Calculated properties

formula	symmetry	system	functional	remark	maximum zone-center phonon frequency (no LO-TO splitting) [cm⁻¹]
ordered HgSe0.5Te0.5	R3m, rhombohedral	at 1.5 GPa	GGA-PBEsol	without LO-TO splitting	169
BiSbSe3	-	sheet, +2.25% biaxial strain in its plane	PET-OMAD-S+D3(BJ) (machine-learned potential)	without LO-TO splitting	204
FePb2TaO6	Fm-3m, cubic	-	GGA-PBEsol	not the ground state; without LO-TO splitting	808
antiperovskite Ca3PbO	Pm-3m	+2% uniaxial strain along [110]	MACE-MPA-0 (machine-learned potential)	without LO-TO splitting	257